formula, symmetry, method, crystal density [g/cm3], energy above the convex hull of competing phases [meV per atom]
Hf2MoO6, P-1, r2SCAN+U, 9.06, 76